compound; case; theory; remark; result
AbC CbA-stacked bilayer SnS₂ with antiparallel layer orientation; compressive normal stress of 2 GPa across the layers, letters run bottom to top, capital letters denote anions; HSE06-D3(BJ) on r2SCAN+rVV10 geometries; "not checked against measurements; sensitive to the layer spacing, which this method didn't relax"; relative stacking energy (enthalpy) with AbC AcB set to zero 212.51 meV per unit cell
an antiparallel bilayer of HfSe2 midway between AbC AcB and AbC BaC stacking; under a vertical pressure of 1 GPa, sites lettered from the bottom, anions in capitals; rev-vdW-DF2; "not checked against measurements; sensitive to the choice of valence shells"; "relative stacking energy (enthalpy) with AbC AcB set to zero 19.24 meV per unit cell; interlayer distance between facing atomic planes 3.062 Å"
antiparallel bilayer of PtSe2 with its upper layer shifted 1/6 of the cell's long diagonal from AbC CbA stacking; under a vertical pressure of 1 GPa, sites lettered from the bottom, anions in capitals, AbC AcB is at 1/3; r2SCAN+rVV10; not checked against measurements; "relative stacking energy (enthalpy) with AbC AcB set to zero 111.29 meV per unit cell; interlayer distance between facing atomic planes 3.317 Å; electrostatic potential step Δφ across the slab (vacuum above minus below) 16.0 mV"